DFT results

Sr2MgAl (R3m); PBEsol; density of states within about 0.2 eV of the Fermi energy 0.918 states/eV per atom; Fermi velocity averaged over the Fermi surface 3.053 10⁵ m/s; Hill-averaged shear modulus GH 10.46 GPa; VRH Young's modulus 25.70 GPa; C11 52.88 GPa; C12 11.79 GPa
InTi2TaB (P4/mmm, No. 123); r2SCAN; density of states within about 0.2 eV of the Fermi energy 0.635 states/eV per atom; intraband plasma frequency ωp (isotropic average) 2.944 eV; intraband plasma energy for polarisation parallel to the basal plane 2.838 eV; Drude ħω_p (c-axis component) 3.146 eV; ⟨ρλ⟩ (orientational average) 16.23 10⁻¹⁶ Ω m²; in-plane ρλ product 17.32 10⁻¹⁶ Ω m²
Zn5CuPt2 (I4/mmm, No. 139); r2SCAN+rVV10; density of states within about 0.2 eV of the Fermi energy 0.296 states/eV per atom
NiAs-type SnIr, +0.5% biaxial strain in the (11-20) plane; SOGGA; density of states within about 0.2 eV of the Fermi energy 0.386 states/eV per atom; Fermi velocity averaged over the Fermi surface 7.907 10⁵ m/s; strain energy 0.621 meV/atom; avg. in-plane stress (+ = tension) 0.968 GPa
AlAgRbF6 (C2, No. 5), on the lattice of RbAgGaF6; LDA (remark: doubtful: the average over energy may be far from the value at the Fermi level itself, and can even change the other way); density of states within about 0.2 eV of the Fermi energy 1.020 states/eV per atom
Sn2Ru (I4/mcm, No. 140), +1.6% biaxial strain in the (100) plane; HSE06; density of states within about 0.2 eV of the Fermi energy 0.460 states/eV per atom; strain energy 7.911 meV/atom; avg. in-plane stress (+ = tension) 4.032 GPa
RuW2Ta3 (P4/mmm, No. 123); LDA; density of states within about 0.2 eV of the Fermi energy 0.582 states/eV per atom
Pb3SnC2Ge2 (Pmm2, No. 25); PBEsol; density of states within about 0.2 eV of the Fermi energy 0.284 states/eV per atom
HfAuZn2 (F-43m); vdW-DF3-opt2; density of states within about 0.2 eV of the Fermi energy 0.345 states/eV per atom; Fermi velocity averaged over the Fermi surface 6.822 10⁵ m/s
GaMnGe (P4/nmm, No. 129), +2.25% shear strain between [110] and [001]; LDA; density of states within about 0.2 eV of the Fermi energy 0.637 states/eV per atom; spin polarization near the Fermi level -15.17 %; maximum site-projected spin moment 2.174 μB; strain energy 1.712 meV/atom; shear stress 1.772 GPa [lab value: unstrained GaMnGe (Cu2Sb type, P4/nmm): ordered moment 1.66 μB (for Mn, M(I) site)]
CoB (cobalt monoboride) (Pnma, No. 62), -1.5% biaxial strain in the (010) plane; r2SCAN+rVV10; density of states within about 0.2 eV of the Fermi energy 0.158 states/eV per atom; strain energy 5.822 meV/atom; avg. in-plane stress (+ = tension) -8.577 GPa
V6AlZn (Amm2), on the lattice of V6AlSn; HISS; density of states within about 0.2 eV of the Fermi energy 0.605 states/eV per atom
Cu3Au-type Cu3Pt, +2.4% biaxial strain in the (001) plane; PBEsol; density of states within about 0.2 eV of the Fermi energy 0.451 states/eV per atom; Fermi velocity averaged over the Fermi surface 5.847 10⁵ m/s; strain energy 6.142 meV/atom; avg. in-plane stress (+ = tension) 3.235 GPa
Rh6Sm2BC (Fm-3m, No. 225); HSE06; density of states within about 0.2 eV of the Fermi energy 1.348 states/eV per atom; spin polarization near the Fermi level 94.06 %; maximum site-projected spin moment 5.256 μB
FeB2 (P6/mmm), on the lattice of MoB2; PBEsol; density of states within about 0.2 eV of the Fermi energy 0.679 states/eV per atom; Fermi velocity averaged over the Fermi surface 3.078 10⁵ m/s; spin polarization near the Fermi level -2.89 %; maximum site-projected spin moment 2.624 μB
Ti4AsN2S (P-6m2, No. 187); r2SCAN; density of states within about 0.2 eV of the Fermi energy 0.348 states/eV per atom